Computed values

Crystal	Case	Method	Remark	Result
methylated amorphous SiO2 (a model of SiOCH), with 2.8 Si-CH3 and 1.4 OH per nm²	reaction [C4H9O3P]H* + Ru(EtCp)(dmpd) → [C4H9O3P]Ru(EtCp)* + Hdmpd (Ru(EtCp)(dmpd) = (2,4-dimethylpentadienyl)(ethylcyclopentadienyl)ruthenium) at a full inhibitor layer of butylphosphonic acid (bound by BuPO3H2 + OH* → PC4H10O3* + H2O; 0.7 per nm²), 1.45 nm² cell, gas at 10 Pa	transition-state theory on ωB97M-V//r2SCAN+rVV10	not checked against measurements; from a constrained structure, not a true saddle; one patch of a glass that a learned potential made; the slab may have a lower form; the top may be a constrained point on the way into the layer; with estimated vibrations	log10 of the site-normalized net reaction rate in s⁻¹ at 150 °C, with competing channels neglected -11.7; log10 of the site-normalized net reaction rate in s⁻¹ at 250 °C, with competing channels neglected -9.7; log10 of the site-normalized net reaction rate in s⁻¹ at 350 °C, with competing channels neglected -8.4
Ru(0001) with O adatoms occupying 25% of the hcp hollow sites in a (2×2) array	reaction Ru(dmbd)(CO)3 → C9H9O3Ru* + H* (by C-H scission, on the surface's metal atoms; Ru(dmbd)(CO)3 = tricarbonyl(2,3-dimethylbutadiene)ruthenium), 1.01 nm² cell, gas at 10 Pa	transition-state theory on rev-vdW-DF2//r2SCAN+rVV10	this method missed its lab check on sticking probabilities; assumes that the H is carried off; with estimated vibrations	log10 of the site-normalized net reaction rate in s⁻¹ at 150 °C, with competing channels neglected -6.5; log10 of the site-normalized net reaction rate in s⁻¹ at 250 °C, with competing channels neglected -2.8; log10 of the site-normalized net reaction rate in s⁻¹ at 350 °C, with competing channels neglected -0.2; log10 of the site-normalized net reaction rate in s⁻¹ at 450 °C, with competing channels neglected 1.6
bare W(110) surface	reaction HfCp2Cl2 → Hf(C5H5)2Cl* + Cl* (HfCp2Cl2 = dichlorobis(cyclopentadienyl)hafnium) at a full inhibitor layer of acetic acid (bound by AcOH → C2H3O2* + ½ H2; 7.4 per nm²), 1.48 nm² cell, gas at 10 Pa	transition-state theory on r2SCAN+rVV10	not checked against measurements; from a constrained structure, not a true saddle; the final products' energy is unknown; with estimated vibrations	log10 of the site-normalized net reaction rate in s⁻¹ at 150 °C, with competing channels neglected -73.7; log10 of the site-normalized net reaction rate in s⁻¹ at 250 °C, with competing channels neglected -60.0; log10 of the site-normalized net reaction rate in s⁻¹ at 350 °C, with competing channels neglected -50.6
a-Si₃N₄ slab terminated by NH₂ (4.3 nm⁻²) and NH (4.3 nm⁻²)	reaction N-H* + MoCl5 → N-MoCl4* + HCl at a full inhibitor layer of benzotriazole (bound by benzotriazole + NH2* → C6H4N3* + NH3; 3.4 per nm²), 1.16 nm² cell, gas at 10 Pa	transition-state theory on HSE06-D3(BJ)//r2SCAN+rVV10	not checked against measurements; a higher saddle may lie on the way; an unconfirmed saddle; its edge-sharing tetrahedra may be unusually reactive; one patch of a glass that a learned potential made; other bonds change too; the by-product is still bonded; the slab has a lower form; with estimated vibrations	log10 of the site-normalized net reaction rate in s⁻¹ at 250 °C, with competing channels neglected -20.2; log10 of the site-normalized net reaction rate in s⁻¹ at 400 °C, with competing channels neglected -16.2; log10 of the site-normalized net reaction rate in s⁻¹ at 550 °C, with competing channels neglected -13.6